Computed values

When a Zn atom (bonded to 5 O; 2.60 Å from the defect) at interstitial H (charge +1; as a hydroxyl; nearest metals In at 2.4 Å, Zn at 2.5 Å, Zn at 2.6 Å, In at 2.6 Å and Ga at 2.7 Å) in amorphous InGaZnO4 (a-InGaZnO4) is calculated with r2SCAN (remark: such values missed their lab check; a learned potential made the glass), the electric quadrupole interaction constant C_Q(⁶⁷Zn) is 27.1 MHz and the asymmetry parameter η of the electric field gradient tensor is 0.30.